CaScCr2O8 (space group I-4m2, No. 119) was studied in r2SCAN+U, where its plasma frequency equals 0.55 eV, its rms Fermi velocity equals 1.00 ×10⁵ m/s, its resistivity times mean free path equals 279 ×10⁻¹⁶ Ω m², its lowest plasma frequency equals 0.53 eV, its highest plasma frequency equals 0.58 eV and its resistivity times mean free path along best axis equals 188 ×10⁻¹⁶ Ω m².
Within r²SCAN, La2CuZn4Al3 (space group P-4m2, No. 115) is found to have a plasma frequency of 4.49 eV, a rms Fermi velocity of 5.95 ×10⁵ m/s, a resistivity times mean free path of 15.6 ×10⁻¹⁶ Ω m², a lowest plasma frequency of 4.24 eV, a highest plasma frequency of 4.60 eV and a resistivity times mean free path along best axis of 14.0 ×10⁻¹⁶ Ω m².
Within r2SCAN+rVV10, Sc3C2 (space group R-3m, No. 166) is found to have a plasma frequency of 2.03 eV, a rms Fermi velocity of 3.16 ×10⁵ m/s, a resistivity times mean free path of 38.7 ×10⁻¹⁶ Ω m², a lowest plasma frequency of 0.28 eV, a highest plasma frequency of 2.48 eV and a resistivity times mean free path along best axis of 26.0 ×10⁻¹⁶ Ω m².
MgTlP (space group R-3m, No. 166) was studied in r2SCAN+rVV10, where its plasma frequency equals 1.01 eV, its rms Fermi velocity equals 3.88 ×10⁵ m/s, its resistivity times mean free path equals 200 ×10⁻¹⁶ Ω m², its lowest plasma frequency equals 0.84 eV, its highest plasma frequency equals 1.29 eV and its resistivity times mean free path along best axis equals 131 ×10⁻¹⁶ Ω m².
Within r2SCAN+U, Mn2(PO4)3 (space group R-3) is found to have a plasma frequency of 0.45 eV, a rms Fermi velocity of 0.44 ×10⁵ m/s, a resistivity times mean free path of 118 ×10⁻¹⁶ Ω m², a lowest plasma frequency of 0.39 eV, a highest plasma frequency of 0.54 eV and a resistivity times mean free path along best axis of 83.3 ×10⁻¹⁶ Ω m².
Sc3FeCo2 (space group P4/mmm, No. 123) was studied in r²SCAN, where its plasma frequency equals 4.63 eV, its rms Fermi velocity equals 4.76 ×10⁵ m/s, its resistivity times mean free path equals 12.6 ×10⁻¹⁶ Ω m², its lowest plasma frequency equals 4.24 eV, its highest plasma frequency equals 4.82 eV and its resistivity times mean free path along best axis equals 11.0 ×10⁻¹⁶ Ω m².
CaY4In5 (space group P4/mmm) was studied in r²SCAN, where its plasma frequency equals 3.56 eV, its rms Fermi velocity equals 4.90 ×10⁵ m/s, its resistivity times mean free path equals 22.6 ×10⁻¹⁶ Ω m², its lowest plasma frequency equals 2.89 eV, its highest plasma frequency equals 3.86 eV and its resistivity times mean free path along best axis equals 18.9 ×10⁻¹⁶ Ω m².
Mg3AgAu12 (space group P4/mmm) was studied in r²SCAN, where its plasma frequency equals 7.43 eV, its rms Fermi velocity equals 11.3 ×10⁵ m/s, its resistivity times mean free path equals 10.4 ×10⁻¹⁶ Ω m², its lowest plasma frequency equals 7.22 eV, its highest plasma frequency equals 7.53 eV and its resistivity times mean free path along best axis equals 10.2 ×10⁻¹⁶ Ω m².
CaPd4Si12 (space group Im-3) was studied in r²SCAN, where its plasma frequency equals 3.85 eV, its rms Fermi velocity equals 4.55 ×10⁵ m/s and its resistivity times mean free path equals 16.1 ×10⁻¹⁶ Ω m².
Within r²SCAN, CaY2Co (space group C2/m, No. 12) is found to have a plasma frequency of 1.66 eV, a rms Fermi velocity of 2.03 ×10⁵ m/s, a resistivity times mean free path of 40.0 ×10⁻¹⁶ Ω m², a lowest plasma frequency of 1.25 eV, a highest plasma frequency of 1.99 eV and a resistivity times mean free path along best axis of 31.4 ×10⁻¹⁶ Ω m².
Within r²SCAN, Zr4Au2In5 (space group P2/m, No. 10) is found to have a plasma frequency of 3.24 eV, a rms Fermi velocity of 4.16 ×10⁵ m/s, a resistivity times mean free path of 21.3 ×10⁻¹⁶ Ω m², a lowest plasma frequency of 2.08 eV, a highest plasma frequency of 4.57 eV and a resistivity times mean free path along best axis of 11.3 ×10⁻¹⁶ Ω m².
Within r²SCAN, LaAg5 (space group P6/mmm, No. 191) is found to have a plasma frequency of 4.75 eV, a rms Fermi velocity of 6.23 ×10⁵ m/s, a resistivity times mean free path of 14.5 ×10⁻¹⁶ Ω m², a lowest plasma frequency of 3.66 eV, a highest plasma frequency of 6.41 eV and a resistivity times mean free path along best axis of 8.55 ×10⁻¹⁶ Ω m².